At the HSEsol level, a neutral Ni-on-Pt antisite (next to 4 Fe, 4 Ni and 4 Pt) in orthorhombic Fe2Pt3Ni3 (space group F222) (periodic cell with 32 atoms) (remark: doubtful: the cells may be in different spin or electronic states, so their differences needn't come from the stated change) shows a density of states within about 0.4 eV of the Fermi level of 0.258 states/eV per atom, a spin polarisation near the Fermi level of -36.70 % and a net spin moment of the cell of 45.23 μB. According to HSE06, Ruddlesden-Popper Sr3Mn2O7 (remark: not the ground state) has a calculated widest gap near the Fermi level of 0.847 eV, a calculated gap between filled and empty levels of 0.847 eV and a largest spin moment on one atom of 2.668 μB. At the HSE06 level, the (11-20) surface plane of hexagonal FrLuS2 (space group P6_3/mmc) (9.9 Å slab) shows a calculated band gap of 2.94 eV. At the PET-OMat-S (machine-learned potential) level, the (100) surface plane of monoclinic Sc3AsTe (space group P2_1/m) (6.4 Å slab) shows a surface energy of 0.74 J/m². According to PBEsol, tetragonal Pd9CuZn2 (space group P4/mmm) has a density of states within about 0.4 eV of the Fermi level of 0.848 states/eV per atom. At the TM level, a neutral Ti vacancy (next to 3 N) in Ti5Al2CN2 (space group R-3m) (40-atom cell, from the pure elements) (remark: doubtful: it includes the strain energy of another functional's geometry) shows a formation energy of 3.64 eV. At the r²SCAN+rVV10 level, Ti substituting for Sn in NaCl-type tin selenide (1 in every 16 substituted) shows a substitution energy of -0.55 eV. At the HSE06 level, monoclinic AgZnGaS3 (space group Cm) shows a calculated smallest direct gap of 1.931 eV. According to PBEsol, the (0001) surface plane of hexagonal Ag3CuIn3 (space group P6_3/mmc) (11.2 Å slab) has a surface energy of 0.84 J/m². According to r2SCAN, the (010) surface plane of monoclinic IrSbP (space group P2_1/c) (6.2 Å slab) has a mean distance to the nearest neighbour of 2.376 Å, a distance between the film's outermost nuclei of 4.773 Å and a shortest distance between two atoms of 2.258 Å. According to SOGGA, tetragonal Ag3Ga2AlSe6 (space group I-4) (remark: doubtful: it includes the strain energy of another functional's geometry) has a formation energy of -0.41 eV per atom. According to SCAN+rVV10, hexagonal Sc3Hf3MnSe2 (space group P-62m) has a density of states within about 0.4 eV of the Fermi level of 0.917 states/eV per atom.